hexagonal strontium ruthenium germanide SrRuGe3 [P6_3/mmc], (11-20) facet, 6.1 Å film by DFT-PBEsol -> surface energy 0.91 J/m2
Ca2AgGaN [P21/m], (001) surface, 14.7 Å film by DFT-PBEsol -> work function 2.50 eV
tetragonal LiAgSO4 [I-4], (100) facet, 12.7 Å film by DFT-r2SCAN -> computed smallest direct gap 3.300 eV
trigonal barium osmium iron oxide BaOsFeO6 [P312], neutral Fe self-interstitial (Fe_i), 27-atom cell by r²SCAN+rVV10 -> density of states within about 0.4 eV of the Fermi level 0.362 states/eV per atom, spin polarisation near the Fermi level -40.01 %, net spin moment of the cell 15.9 μB, largest spin moment on one atom 3.817 μB
L12 MnPt3 [Pm-3m], (311) surface, 5.8 Å film by DFT-PBEsol -> mean distance to the nearest neighbour 2.627 Å, distance between the film's outermost nuclei 4.491 Å, shortest distance between two atoms 2.564 Å
cubic intermetallic RhCoZnAl [F-43m], (110) facet, 6.2 Å film by DFT-HSE06 -> largest spin moment on one atom 1.865 μB
orthorhombic intermetallic Lu2Pt [Pnma], (010) facet, 4.6 Å film by DFT-PBEsol -> density of states within about 0.4 eV of the Fermi level 0.648 states/eV per atom
SrPb3Cu2O4F4 [Amm2] by DFT-HSE06 (remark: doubtful: it includes the strain energy of another functional's geometry) -> energy of formation -1.67 eV/atom
hexagonal titanium aluminum nitride Ti4AlN3 [P6_3/mmc], S dopant on a N site (SN) (site 2 of 2), 4.17% S by DFT-HSE06 -> computed gap between filled and empty levels 0.000 eV
rhombohedral manganese germanide Mn12Ge5 [R32], neutral vacancy on the Ge sublattice (VGe) (11-fold site), 34-atom cell, Mn-rich by PET-OMat-S (machine-learned potential) -> defect formation energy 1.56 eV
tetragonal cadmium zinc sulfide CdZnS2 [I-4m2], Se dopant on a S site (SeS) (next to 2 Cd and 2 Zn), 1 in 16 by DFT-r2SCAN -> substitution energy 0.26 eV
monoclinic intermetallic Ru2PtAg [Cm], neutral Pt antisite on the Ag site (PtAg), 36-atom cell by DFT-HSE06 -> density of states within about 0.4 eV of the Fermi level 0.655 states/eV per atom
orthorhombic chromium cobalt nickel sulfide Cr2Co3Ni3S8 [F222] by OFR2 (remark: doubtful: it includes the strain energy of another functional's geometry) -> energy of formation -0.56 eV/atom
orthorhombic Hf2ZrIrAu2Al3 [Amm2], Nb dopant on a Zr site (NbZr), 1 in 4 by DFT (LDA) -> density of states within about 0.4 eV of the Fermi level 0.550 states/eV per atom
α-PbCl2-type MnF2, neutral vacancy on the Mn sublattice (VMn), 24-atom cell by DFT-HSE06 (remark: not the ground state; doubtful) -> computed widest gap near the Fermi level 1.754 eV; vs measured: undoped MnF2 (rutile, P42/mnm): band gap = 9.0 eV
rhombohedral KNa2SbCl6 [R3], Sr dopant on a Na site (SrNa) (site 1 of 2), 1 in 8 by PBEsol+D3 -> computed widest gap near the Fermi level 3.112 eV, computed gap between filled and empty levels 0.000 eV
monoclinic iridium tin selenide IrSnSe [P2_1/c], (100) facet, 11.8 Å film by PET-MAD-S 1.6 (machine-learned potential) -> surface energy 1.04 J/m2
orthorhombic iron iridium boride FeIrB [Fdd2], (010) facet, 9.7 Å film by DFT-HSE06 -> net moment 1.04 μB/atom
monoclinic K2P2O5F2 [C2/c], Si dopant on a P site (SiP), 1 in 8 by DFT-HSE06 -> computed widest gap near the Fermi level 4.342 eV, computed gap between filled and empty levels 2.578 eV, net spin moment of the cell 1 μB, largest spin moment on one atom 0.449 μB
monoclinic indium gallium aluminum phosphide InGa2Al5P8 [Pm], neutral vacancy on the P sublattice (VP) (site 6 of 8), 32-atom cell, from the pure elements by DFT-PBEsol -> defect formation energy 4.09 eV
rhombohedral manganese platinum antimonide MnPt3Sb8 [R-3], (0001) facet, 3.7 Å film by DFT-PBEsol (remark: not the ground state; doubtful) -> work function 4.37 eV
anti-ThCr2Si2-type La2BiO2 by vdW-DF-cx -> density of states within about 0.4 eV of the Fermi level 0.176 states/eV per atom
orthorhombic intermetallic MgZn6Ga2 [Immm], neutral Ga self-interstitial (Ga_i), 27-atom cell, from the pure elements by BEEF-vdW (remark: doubtful: it includes the strain energy of another functional's geometry) -> defect formation energy 1.25 eV
orthorhombic uranium manganese oxide UMnO4 [Imma] by DFT-HSE06 (remark: doubtful) -> computed widest gap near the Fermi level 1.079 eV
monoclinic indium gallium phosphide InGaP2 [Cm], (010) facet, 8.0 Å film by HISS (remark: doubtful: it includes the strain energy of another functional's geometry) -> surface energy 0.81 J/m2
tetragonal intermetallic U2Pt2In [P4/mbm], (100) facet, 3.8 Å film by PBEsol+D3(BJ)-ATM (remark: not the ground state) -> surface energy 2.27 J/m2
o-SiP2 [Pnma], freestanding sheet, 3 layers by EV93 -> mean electron mass 0.26 m_e
rhombohedral lanthanum yttrium oxide LaYO2 [R-3m], (10-10) facet, 11.0 Å film by DFT-r2SCAN -> surface energy 0.79 J/m2
tetragonal lanthanum copper cobalt phosphide LaCuCoP2 [I-4m2], (100) facet, 5.9 Å film by DFT-r2SCAN (remark: doubtful) -> surface energy 1.26 J/m2
tetragonal zirconium titanium niobium antimonide ZrTiNbSb [I4/mmm] by DFT-r2SCAN -> volume 19.7 Å³/atom
monoclinic tantalum tin sulfide TaSnS4 [C2/m], freestanding sheet, 2 layers by mBEEF -> density of states within about 0.2 eV of the Fermi level 0.403 states/eV per atom
SrCa3Pt [Pm-3m] by MACE-MPA-0 (machine-learned potential) -> bulk modulus 28 GPa